Computed values

Task: estimate the r2SCAN meta-GGA result for Br at an interstitial site in dititanium nitride (Ti₂N) (space group P4₂/mnm, #136) (P_Br₂ = 1 bar, solid solution only, compounds not considered) (remark: not checked against measurements).
Answer: base-10 logarithm of the solid solubility of bromine at 100 °C in atoms per matrix atom -57.6, base-10 logarithm of the solid solubility of bromine at 400 °C in atoms per matrix atom -34.0 and base-10 logarithm of the solid solubility of bromine at 800 °C in atoms per matrix atom -23.0